Calculated properties

Q: What does ωB97M-V/SMD//B3LYP-D4 give for the reaction in which HF2⁻, accompanied by NH4⁺, splits the Si–N bond of the silicon nitride model fragment Si(NHSiH3)(NH2)2-NHSiH3 in an aqueous medium (extra explicit H2O: 3, etchant: 1 mol/L, preassociated, mechanism: associative) (remark: this method missed its lab check; probably overstates the barrier, as another protonated group would leave first; ωB97M-V's Si-N barriers are far below those from measured etch rates)?
A: The gas-phase electronic contribution to ΔG‡ at 25 °C is 51.3 kJ/mol, the ΔΔG‡_solv (continuum model, 25 °C) is 4.7 kJ/mol, the zero-point component ΔE_ZPE of the Gibbs activation energy at 25 °C is -8.8 kJ/mol, the finite-temperature enthalpy correction to the Gibbs free energy barrier (without ZPVE) at 25 °C is 0.4 kJ/mol and the entropic contribution (−TΔS‡) to the Gibbs free energy of activation at 25 °C is -1.4 kJ/mol.

Q: What does ωB97M-V/SMD//B3LYP-D4 give for the aqueous cleavage of the Si-O bond of Si(CH2OH)(OH)2-OSiH3 (a cluster model of a low-k film or a silane's monolayer) by water (helped by H3PO4) (explicit solvation by 3 further H2O, 1 mol dm⁻³ etchant, by an associative mechanism) (remark: this method missed its lab check)?
A: The gas-phase electronic contribution to ΔG‡ at 25 °C is -26.3 kJ/mol, the ΔΔG‡_solv (continuum model, 25 °C) is 37.5 kJ/mol, the zero-point component ΔE_ZPE of the Gibbs activation energy at 25 °C is 1.7 kJ/mol, the finite-temperature enthalpy correction to the Gibbs free energy barrier (without ZPVE) at 25 °C is -6.3 kJ/mol and the entropic contribution (−TΔS‡) to the Gibbs free energy of activation at 25 °C is 69.5 kJ/mol.

Q: What does ωB97M-V/SMD//B3LYP-D4 give for silicon–hydrogen bond cleavage by the NH2O⁻ ion in water for silicon modeled as a Si(SiH3)2(OH)-H cluster (explicit solvation by 3 further H2O, 1 mol dm⁻³ etchant, by an associative mechanism) (remark: this method missed its lab check)?
A: The gas-phase electronic contribution to ΔG‡ at 25 °C is 88.5 kJ/mol, the ΔΔG‡_solv (continuum model, 25 °C) is -23.6 kJ/mol, the zero-point component ΔE_ZPE of the Gibbs activation energy at 25 °C is -16.8 kJ/mol, the finite-temperature enthalpy correction to the Gibbs free energy barrier (without ZPVE) at 25 °C is -2.3 kJ/mol and the entropic contribution (−TΔS‡) to the Gibbs free energy of activation at 25 °C is 8.1 kJ/mol.

Q: What does ωB97M-V/SMD//B3LYP-D4 give for the cleavage of the Mo–O bond by aqueous F⁻ in the MoO2(OH)-OMoO2OH cluster model of MoO3 (with 2 extra explicit water molecules and 1 M etchant, route where the new group first attaches to the metal) (remark: this method missed its lab check; the metal has fewer neighbors than in many solids, so may react far more easily than its film; the metal may hold too few waters; ωB97M-V's barriers on metals are below measured ones; forms with a further bridge, which can be much lower, were left out)?
A: The gas-phase electronic contribution to ΔG‡ at 25 °C is 43.2 kJ/mol, the ΔΔG‡_solv (continuum model, 25 °C) is 18.5 kJ/mol, the zero-point component ΔE_ZPE of the Gibbs activation energy at 25 °C is -16.4 kJ/mol, the finite-temperature enthalpy correction to the Gibbs free energy barrier (without ZPVE) at 25 °C is -1.8 kJ/mol and the entropic contribution (−TΔS‡) to the Gibbs free energy of activation at 25 °C is 2.6 kJ/mol.

Q: What does ωB97M-V/SMD//B3LYP-D4 give for HF-mediated Ge–Si bond scission in the SiGe model cluster Ge(SiH3)(OH)2-SiH3 in water (explicit solvation by 6 further H2O, 1 mol dm⁻³ etchant, by an associative mechanism) (remark: this method missed its lab check; ωB97M-V's barriers for Ge and SiGe are far above those from measured etch rates)?
A: The gas-phase electronic contribution to ΔG‡ at 25 °C is 67.0 kJ/mol, the ΔΔG‡_solv (continuum model, 25 °C) is 26.5 kJ/mol, the zero-point component ΔE_ZPE of the Gibbs activation energy at 25 °C is -4.8 kJ/mol, the finite-temperature enthalpy correction to the Gibbs free energy barrier (without ZPVE) at 25 °C is -2.7 kJ/mol and the entropic contribution (−TΔS‡) to the Gibbs free energy of activation at 25 °C is 60.7 kJ/mol.

Q: What does ωB97M-V/SMD//B3LYP-D4 give for the aqueous cleavage of the Si-H bond of Si(OH)-H on an edge of a ten-atom cage cut from silicon and capped with H, as on a (100) face (a cluster model of silicon) by OH⁻ with N(CH3)4⁺ (extra explicit H2O: 3, etchant: 1 mol/L, preassociated, mechanism: associative) (remark: this method missed its lab check)?
A: The gas-phase electronic contribution to ΔG‡ at 25 °C is 12.5 kJ/mol, the ΔΔG‡_solv (continuum model, 25 °C) is 54.0 kJ/mol, the zero-point component ΔE_ZPE of the Gibbs activation energy at 25 °C is -15.5 kJ/mol, the finite-temperature enthalpy correction to the Gibbs free energy barrier (without ZPVE) at 25 °C is 1.2 kJ/mol and the entropic contribution (−TΔS‡) to the Gibbs free energy of activation at 25 °C is -3.9 kJ/mol.

Task: estimate the ωB97M-V/SMD//B3LYP-D4 result for the aqueous cleavage of the Si-Si bond of SiH(OSiH3)(SiH3)-SiH3 (a cluster model of silicon's native oxide) by water (helped by NH3) (explicit solvation by 3 further H2O, 1 mol dm⁻³ etchant, by an associative mechanism) (remark: this method missed its lab check).
Answer: gas-phase electronic contribution to ΔG‡ at 25 °C 61.0 kJ/mol, ΔΔG‡_solv (continuum model, 25 °C) -79.1 kJ/mol, zero-point component ΔE_ZPE of the Gibbs activation energy at 25 °C 11.2 kJ/mol, finite-temperature enthalpy correction to the Gibbs free energy barrier (without ZPVE) at 25 °C -2.0 kJ/mol and entropic contribution (−TΔS‡) to the Gibbs free energy of activation at 25 °C 60.8 kJ/mol

Q: What does ωB97M-V/SMD//B3LYP-D4 give for the aqueous oxidation of the Si-C bond of Si(OSiH3)(OH)2-CH3 (a cluster model of a low-k organosilicate) by HO2⁻ (3 further explicit waters, etchant at 1 mol/L, multistep oxidation) (remark: this method missed its lab check; probably too high, as this functional overestimates saddles with a long O-O bond)?
A: The gas-phase electronic contribution to ΔG‡ at 25 °C is 125.4 kJ/mol, the ΔΔG‡_solv (continuum model, 25 °C) is 0.5 kJ/mol, the zero-point component ΔE_ZPE of the Gibbs activation energy at 25 °C is -1.7 kJ/mol, the finite-temperature enthalpy correction to the Gibbs free energy barrier (without ZPVE) at 25 °C is -2.7 kJ/mol and the entropic contribution (−TΔS‡) to the Gibbs free energy of activation at 25 °C is 9.0 kJ/mol.

Task: estimate the ωB97M-V/SMD//B3LYP-D4 result for H2O2 + F⁻ (aq) oxidation of the Si–C bond of the SiC or SiCO cluster model SiF3–CH2SiH3 (3 extra explicit H2O, preassociated etchant at 1 mol/L, multistep oxidation) (remark: this method missed its lab check; probably too high, as this functional overestimates saddles with a long O-O bond).
Answer: gas-phase electronic contribution to ΔG‡ at 25 °C 106.4 kJ/mol, ΔΔG‡_solv (continuum model, 25 °C) -2.6 kJ/mol, zero-point component ΔE_ZPE of the Gibbs activation energy at 25 °C -1.6 kJ/mol, finite-temperature enthalpy correction to the Gibbs free energy barrier (without ZPVE) at 25 °C -6.8 kJ/mol and entropic contribution (−TΔS‡) to the Gibbs free energy of activation at 25 °C 19.0 kJ/mol

Task: estimate the ωB97M-V/SMD//B3LYP-D4 result for H3PO4-mediated Si–O bond scission in the SiO2 model cluster Si(OSiH3)(OH)2-OSiH3 in water (no extra explicit H2O, [etchant] = 1 M, associative mechanism) (remark: this method missed its lab check).
Answer: gas-phase electronic contribution to ΔG‡ at 25 °C -19.4 kJ/mol, ΔΔG‡_solv (continuum model, 25 °C) 33.6 kJ/mol, zero-point component ΔE_ZPE of the Gibbs activation energy at 25 °C 5.3 kJ/mol, finite-temperature enthalpy correction to the Gibbs free energy barrier (without ZPVE) at 25 °C -4.4 kJ/mol and entropic contribution (−TΔS‡) to the Gibbs free energy of activation at 25 °C 63.3 kJ/mol

Q: What does ωB97M-V/SMD//B3LYP-D4 give for aqueous Si-Ge scission with HF2⁻ as the etching species (Si(GeH3)(OH)2-GeH3 cluster for SiGe) (explicit solvation by 6 further H2O, 1 mol dm⁻³ etchant, by an associative mechanism) (remark: this method missed its lab check; ωB97M-V's barriers for Ge and SiGe are far above those from measured etch rates)?
A: The gas-phase electronic contribution to ΔG‡ at 25 °C is -42.3 kJ/mol, the ΔΔG‡_solv (continuum model, 25 °C) is 30.4 kJ/mol, the zero-point component ΔE_ZPE of the Gibbs activation energy at 25 °C is 5.4 kJ/mol, the finite-temperature enthalpy correction to the Gibbs free energy barrier (without ZPVE) at 25 °C is 0.1 kJ/mol and the entropic contribution (−TΔS‡) to the Gibbs free energy of activation at 25 °C is 55.4 kJ/mol.

Task: estimate the ωB97M-V/SMD//B3LYP-D4 result for hydrolytic cleavage of the silicon–carbon bond of the low-k organosilicate model compound Si(OH)3-CH3 by H3O⁺ in aqueous acid (reactants plus 4 explicit H2O, etchant conc. 1 M, dissociative mechanism) (remark: this method missed its lab check; a structure keeps a stray imaginary mode; probably too high, as the hydronium must stay beside the bond).
Answer: gas-phase electronic contribution to ΔG‡ at 25 °C 79.9 kJ/mol, ΔΔG‡_solv (continuum model, 25 °C) 40.2 kJ/mol, zero-point component ΔE_ZPE of the Gibbs activation energy at 25 °C -2.7 kJ/mol, finite-temperature enthalpy correction to the Gibbs free energy barrier (without ZPVE) at 25 °C -0.3 kJ/mol and entropic contribution (−TΔS‡) to the Gibbs free energy of activation at 25 °C 50.5 kJ/mol

Task: estimate the ωB97M-V/SMD//B3LYP-D4 result for attack of H2O2 on the oxidized molybdenum nitride surface model MoO2(OH)-NHMoO2OH in water that cleaves Mo–N and leaves O–O intact (with 3 extra explicit water molecules and 1 M etchant, route where the new group first attaches to the metal) (remark: this method missed its lab check; the metal has fewer neighbors than in many solids, so may react far more easily than its film; the metal may hold too few waters; ωB97M-V's barriers on metals are below measured ones; forms with a further bridge, which can be much lower, were left out).
Answer: gas-phase electronic contribution to ΔG‡ at 25 °C 41.8 kJ/mol, ΔΔG‡_solv (continuum model, 25 °C) -12.3 kJ/mol, zero-point component ΔE_ZPE of the Gibbs activation energy at 25 °C -9.7 kJ/mol, finite-temperature enthalpy correction to the Gibbs free energy barrier (without ZPVE) at 25 °C -2.0 kJ/mol and entropic contribution (−TΔS‡) to the Gibbs free energy of activation at 25 °C 2.9 kJ/mol

Q: What does ωB97M-V/SMD//B3LYP-D4 give for the aqueous cleavage of the Si-O bond of Si(OH)2-O in the ring Si(OH)2O(SiH2O)4 (a cluster model of SiO2) by H2F3⁻ (3 further explicit waters, etchant at 1 mol/L, associative path) (remark: this method missed its lab check)?
A: The gas-phase electronic contribution to ΔG‡ at 25 °C is -75.6 kJ/mol, the ΔΔG‡_solv (continuum model, 25 °C) is 39.4 kJ/mol, the zero-point component ΔE_ZPE of the Gibbs activation energy at 25 °C is 9.1 kJ/mol, the finite-temperature enthalpy correction to the Gibbs free energy barrier (without ZPVE) at 25 °C is -3.4 kJ/mol and the entropic contribution (−TΔS‡) to the Gibbs free energy of activation at 25 °C is 66.9 kJ/mol.

Q: What does ωB97M-V/SMD//B3LYP-D4 give for the oxidative attack of peracetic acid on the Si–Ge bond of SiF3–Ge(SiH3)3 (a cluster mimicking SiGe) in aqueous medium (3 more waters included explicitly, 1 mol dm⁻³ etchant, oxidation proceeds stepwise) (remark: this method missed its lab check; ωB97M-V's barriers for Ge and SiGe are far above those from measured etch rates)?
A: The gas-phase electronic contribution to ΔG‡ at 25 °C is 22.8 kJ/mol, the ΔΔG‡_solv (continuum model, 25 °C) is -56.2 kJ/mol, the zero-point component ΔE_ZPE of the Gibbs activation energy at 25 °C is 10.0 kJ/mol, the finite-temperature enthalpy correction to the Gibbs free energy barrier (without ZPVE) at 25 °C is -4.7 kJ/mol and the entropic contribution (−TΔS‡) to the Gibbs free energy of activation at 25 °C is 68.9 kJ/mol.

Task: estimate the ωB97M-V/SMD//B3LYP-D4 result for the splitting of the silicon–oxygen bond in SiF3-OH by the joint action of H3PO4 and the H3O⁺ cation in water (extra explicit H2O: 3, etchant: 1 mol/L, preassociated, mechanism: associative) (remark: this method missed its lab check).
Answer: gas-phase electronic contribution to ΔG‡ at 25 °C 42.0 kJ/mol, ΔΔG‡_solv (continuum model, 25 °C) -60.7 kJ/mol, zero-point component ΔE_ZPE of the Gibbs activation energy at 25 °C 18.6 kJ/mol, finite-temperature enthalpy correction to the Gibbs free energy barrier (without ZPVE) at 25 °C -3.7 kJ/mol and entropic contribution (−TΔS‡) to the Gibbs free energy of activation at 25 °C 62.1 kJ/mol

Task: estimate the ωB97M-V/SMD//B3LYP-D4 result for the wet chemical oxidation of the Si-Ge bond in SiGe (cluster model SiH2(OH)-GeH3) by ClO⁻ in water (3 extra explicit waters, c(etchant) = 1 mol/L, oxidation in one step) (remark: this method missed its lab check; only the oxidant's O transfer was searched, and its Cl transfer may be much faster; ωB97M-V's barriers for Ge and SiGe are far above those from measured etch rates).
Answer: gas-phase electronic contribution to ΔG‡ at 25 °C -92.2 kJ/mol, ΔΔG‡_solv (continuum model, 25 °C) 55.9 kJ/mol, zero-point component ΔE_ZPE of the Gibbs activation energy at 25 °C 13.3 kJ/mol, finite-temperature enthalpy correction to the Gibbs free energy barrier (without ZPVE) at 25 °C -3.5 kJ/mol and entropic contribution (−TΔS‡) to the Gibbs free energy of activation at 25 °C 60.3 kJ/mol

Task: estimate the ωB97M-V/SMD//B3LYP-D4 result for the aqueous cleavage of the Si-P bond of Si(OH)3-PH2 (a cluster model of phosphorus-doped silicon) by F⁻ (explicit solvation by 3 further H2O, 1 mol dm⁻³ etchant, by an associative mechanism) (remark: this method missed its lab check).
Answer: gas-phase electronic contribution to ΔG‡ at 25 °C -121.6 kJ/mol, ΔΔG‡_solv (continuum model, 25 °C) 81.5 kJ/mol, zero-point component ΔE_ZPE of the Gibbs activation energy at 25 °C 15.2 kJ/mol, finite-temperature enthalpy correction to the Gibbs free energy barrier (without ZPVE) at 25 °C -3.9 kJ/mol and entropic contribution (−TΔS‡) to the Gibbs free energy of activation at 25 °C 62.8 kJ/mol

Task: estimate the ωB97M-V/SMD//B3LYP-D4 result for aqueous Ge-Si scission with HF2⁻ as the etching species (GeH2F-SiH3 cluster for SiGe) (explicit solvation by 3 further H2O, 1 mol dm⁻³ etchant, by an associative mechanism) (remark: this method missed its lab check; rough, as its top isn't a saddle; ωB97M-V's barriers for Ge and SiGe are far above those from measured etch rates).
Answer: gas-phase electronic contribution to ΔG‡ at 25 °C 46.5 kJ/mol, ΔΔG‡_solv (continuum model, 25 °C) 58.5 kJ/mol, zero-point component ΔE_ZPE of the Gibbs activation energy at 25 °C -1.4 kJ/mol, finite-temperature enthalpy correction to the Gibbs free energy barrier (without ZPVE) at 25 °C 2.7 kJ/mol and entropic contribution (−TΔS‡) to the Gibbs free energy of activation at 25 °C 43.9 kJ/mol

Task: estimate the ωB97M-V/SMD//B3LYP-D4 result for HF/H3O⁺ cleavage of the Si-O bond in Si(CH2CH2CF3)(OH)2-OSiH3, a cluster model of a low-k film or silane monolayer, in aqueous solution (extra explicit H2O: 3, etchant: 1 mol/L, preassociated, mechanism: associative) (remark: this method missed its lab check).
Answer: gas-phase electronic contribution to ΔG‡ at 25 °C -29.9 kJ/mol, ΔΔG‡_solv (continuum model, 25 °C) 18.8 kJ/mol, zero-point component ΔE_ZPE of the Gibbs activation energy at 25 °C 17.3 kJ/mol, finite-temperature enthalpy correction to the Gibbs free energy barrier (without ZPVE) at 25 °C -4.1 kJ/mol and entropic contribution (−TΔS‡) to the Gibbs free energy of activation at 25 °C 68.4 kJ/mol

Task: estimate the ωB97M-V/SMD//B3LYP-D4 result for Si(OSiH3)(OH)2–OSiH3 + H2O (aqueous Si–O cleavage, SiO2 cluster model) (1 further explicit water, in pure water, associative path) (remark: this method missed its lab check).
Answer: gas-phase electronic contribution to ΔG‡ at 25 °C 39.6 kJ/mol, ΔΔG‡_solv (continuum model, 25 °C) 15.3 kJ/mol, zero-point component ΔE_ZPE of the Gibbs activation energy at 25 °C 8.1 kJ/mol, finite-temperature enthalpy correction to the Gibbs free energy barrier (without ZPVE) at 25 °C -8.9 kJ/mol and entropic contribution (−TΔS‡) to the Gibbs free energy of activation at 25 °C 58.2 kJ/mol

Q: What does ωB97M-V/SMD//B3LYP-D4 give for the aqueous cleavage of the Si-P bond of SiH2(OH)-PH2 (a cluster model of phosphorus-doped silicon) by water (helped by H3PO4) (explicit solvation by 3 further H2O, 1 mol dm⁻³ etchant, by an associative mechanism) (remark: this method missed its lab check)?
A: The gas-phase electronic contribution to ΔG‡ at 25 °C is 27.1 kJ/mol, the ΔΔG‡_solv (continuum model, 25 °C) is 3.9 kJ/mol, the zero-point component ΔE_ZPE of the Gibbs activation energy at 25 °C is -3.2 kJ/mol, the finite-temperature enthalpy correction to the Gibbs free energy barrier (without ZPVE) at 25 °C is -1.6 kJ/mol and the entropic contribution (−TΔS‡) to the Gibbs free energy of activation at 25 °C is 53.6 kJ/mol.

Task: estimate the ωB97M-V/SMD//B3LYP-D4 result for the aqueous cleavage of the Si-Sb bond of SiF3-SbH2 (a cluster model of antimony-doped silicon) by F⁻ (explicit solvation by 3 further H2O, 1 mol dm⁻³ etchant, by an associative mechanism) (remark: this method missed its lab check; rough, as its top isn't a saddle).
Answer: gas-phase electronic contribution to ΔG‡ at 25 °C -38.7 kJ/mol, ΔΔG‡_solv (continuum model, 25 °C) 13.6 kJ/mol, zero-point component ΔE_ZPE of the Gibbs activation energy at 25 °C 5.6 kJ/mol, finite-temperature enthalpy correction to the Gibbs free energy barrier (without ZPVE) at 25 °C 0.7 kJ/mol and entropic contribution (−TΔS‡) to the Gibbs free energy of activation at 25 °C 53.1 kJ/mol

Q: What does ωB97M-V/SMD//B3LYP-D4 give for the aqueous cleavage of the Zn-O bond of Zn(OH)(H2O)2-OSn(OH)3 (a cluster model of an oxide of In, Ga, Zn or Sn, such as IGZO or ITO) by water (microsolvated by 3 additional waters, hydrolysis in pure water) (remark: this method missed its lab check; the metal has fewer neighbors than in many solids, so may react far more easily than its film; the metal may hold too few waters; ωB97M-V's barriers on metals are below measured ones; forms with a further bridge, which can be much lower, were left out)?
A: The gas-phase electronic contribution to ΔG‡ at 25 °C is 125.5 kJ/mol, the ΔΔG‡_solv (continuum model, 25 °C) is -82.7 kJ/mol, the zero-point component ΔE_ZPE of the Gibbs activation energy at 25 °C is -8.1 kJ/mol, the finite-temperature enthalpy correction to the Gibbs free energy barrier (without ZPVE) at 25 °C is 1.3 kJ/mol and the entropic contribution (−TΔS‡) to the Gibbs free energy of activation at 25 °C is -3.2 kJ/mol.